First-principles data

crystal & space group & theory & result \\
\hline
PtRh$_3$Sn & P$\bar{1}$ & DFT (r2SCAN) & states at Fermi level with spin-orbit coupling 0.97 per eV per atom \\
KHg2AlBr4 & P1 & r2SCAN+rVV10 shifted to the HSE06 gap & calculated onset above band gap 0.00 eV; onset of direct absorption at 10 per μm 2.58 eV; direct absorption at 589 nm 0.00 per μm; efficiency of an ideal solar cell 0.5 μm thick by direct absorption 14.4 % \\
CrGa$_2$Ti$_8$ & Immm & DFT (r2SCAN) & log moment slope with log volume 3.60; hydrostatic bulk modulus 103 GPa \\
Hf$_4$MoS & C2/m & DFT (r2SCAN) & elastic constant (C44) 50.6 GPa; elastic constant (C55) 81.9 GPa; elastic constant (C66) 68.1 GPa; elastic constant (C15) 3.5 GPa; elastic constant (C25) -1.1 GPa; elastic constant (C35) -7.0 GPa \\
AgAlCu & P2$_1$/m & DFT (r2SCAN) & mean Bader charge (Cu) -0.43 e; mean Bader charge (Ag) -0.74 e; mean Bader charge (Al) 1.17 e \\
MgO$_5$SiTi & P1 & DFT (r2SCAN) & elastic constant (C11) 300 GPa; elastic constant (C12) 91.4 GPa; elastic constant (C13) 53.7 GPa; elastic constant (C22) 234 GPa; elastic constant (C23) 71.2 GPa; elastic constant (C33) 198 GPa \\
AlRuTi & Cmcm & DFT (r2SCAN) & bulk modulus 177 GPa \\
CrO$_3$V & C2 & hybrid DFT (HSE06) & sizes of the largest moments within atomic spheres (Cr) 2.44 μB; sizes of the largest moments within atomic spheres (V) 1.50 μB \\